DFT results

With DD-PBE0 on r²SCAN geometries, we obtain for interstitial Ru in amorphous Ga₂O₃ (charge state q = +4, electron chemical potential at midgap, average over the cells' most stable sites) (remark: not checked against measurements; a learned potential made the glass) a dissolution energy with respect to a free Ru atom of -5.75 eV.
With r²SCAN on r²SCAN+rVV10 geometries, we obtain for one N2 molecule in carbon-doped oxide (SiCOH) with two CH3 for every three Si (amorphous Si₂₇C₁₈O₄₅H₅₄ model) (guest in the most stable position of one cell, its centre 2.66 Å from the nearest atom of the empty glass, nearest guest–host pair N–H at 2.67 Å) (remark: not checked against measurements; the glass is a bond-switching model) a binding energy of the dissolved species in the host (free gas as zero, negative if bound) of 0.02 eV.
With optB86b-vdW on r²SCAN geometries, we obtain for a Cu-for-N substitution (CuN) in tungsten mononitride (space group No. 221) (element-rich limits at μ_i = μ_i(pure element) or where a vacancy formation energy reaches zero, other compounds neglected) (remark: not checked against measurements) an E_sol(Cu), W-rich, μ_Cu = E_bulk(Cu) of 2.39 eV and an E_sol(Cu), N-rich, μ_Cu = E_bulk(Cu) of 3.48 eV.
With r²SCAN+rVV10, we obtain for one Xe atom in phosphosilicate glass with one P to eight Si (modelled as Si32P4O74) (at one cell's lowest site, centred 3.23 Å from the nearest atom of the undisturbed glass, closest contact Xe to O 3.30 Å) (remark: not checked against measurements; the glass is a bond-switching model) a binding energy of the dissolved species in the host (free gas as zero, negative if bound) of -0.30 eV and a zero-point energy correction to the solution energy of 0.01 eV.
Calculations on a Ni-for-Al substitution (NiAl) in TiAlN₂ (space group No. 141) (chemically ordered alloy) with PBEsol on r²SCAN geometries (remark: not checked against measurements) yield a dissolution energy of Ni with elemental bulk Ni and Al as reference states of 3.16 eV.
Calculations on an interstitial Sn impurity in hydrogenated silicon carbonitride dielectric (amorphous SiCN:H, [H] = 39 at.%) (charge state q = +2, electron chemical potential at midgap, average over the cells' most stable sites) with HSE06 on r²SCAN geometries (remark: not checked against measurements; the glass is a bond-switching model; the glass settled further in some cells) yield a dissolution energy with respect to a free Sn atom of 0.22 eV.
Calculations on the F interstitial (Fᵢ) in nickel monosilicide (space group No. 62) (most stable site, F next to 1 Si and 2 Ni, host Si displaced off the lattice sites, F taken from F2 gas) with r2SCAN (remark: not checked against measurements) yield a solution energy E_sol excluding zero-point energy of 0.55 eV and a ZPE-corrected solution energy of 0.58 eV.
With DD-PBE0 on r²SCAN geometries, we obtain for a single Ga impurity in hydrogenated a-SiC with 42% H (charge state q = +1, electron chemical potential at midgap, average over the cells' most stable sites) (remark: not checked against measurements; the glass is a bond-switching model) a dissolution energy with respect to a free Ga atom of -0.53 eV.